At the rev-vdW-DF2 level, Ti2SbSe6 in C2/m shows an E_form of -0.79 eV per atom.
At the RPBE level, the (101) surface of CaPdSn in Pnma shows a RPBE-calculated carbon adsorption energy ΔE_C* of 3.665 eV, an adsorption energy of CH3 calculated with the RPBE functional of 0.86 eV and a RPBE adsorption energy of C relative to that of CH3 of 2.80 eV.
According to DFT (r2SCAN), Sc3Tl in P6_3/mmc has a largest atomic magnetic moment of 0.48 Bohr magnetons, a μ_0M_s of 0.24 T, an unsigned degree of spin polarisation at EF of 87 % and a min(E_non-FM) − EFM of 15 meV per magnetic atom.
At the hybrid DFT (HSE06) level, FeGe3S8F48 in C2/m shows a calculated bandgap of 2.55 eV.
At the hybrid DFT (HSE06) level, Cs2(OH)Cl in P2_1/m shows a calculated bandgap of 5.63 eV.
According to DFT (r2SCAN), Ni2TiO4 in Cmmm has a calculated smallest direct gap of 2.35 eV.
According to DFT (r2SCAN), the (010) surface plane of Sr2GdTaO6 in P2_1/c has a γ_surf of 1.20 J/m^2.
According to DFT (r2SCAN), the (111) surface plane of Ni5Zn in Cmmm has a γ_surf of 2.21 J/m^2.
At the DFT (r2SCAN) level, the (20-21) surface plane of ScAl3C3 in P6_3/mmc (remark: may be polar) shows a γ_surf of 2.19 J/m^2.
According to hybrid DFT (HSE06), Th3AsN3 in R-3 has a net magnetization of 0.00 μ_B/atom.
At the DFT (r2SCAN) level, ScTiAs in P4/nmm (remark: the magnetic order is undecided) shows a net magnetization of 0.00 μ_B/atom.
At the r²SCAN+rVV10 level, Ba16Sn7CS32 in P1 shows an electron effective mass in the lightest direction of 0.44 m_0, an electron effective mass in the heaviest direction of 0.88 m_0, an energy separation to the next conduction band at the CBM of 0.33 eV, a closest approach in energy of the next band to the lowest conduction band in the vicinity of the CBM of 0.23 eV, a magnitude of the exchange splitting of the conduction band edge of 0.00 eV and an effective hole mass mh* along the direction of smallest mass of 36.84 m_0.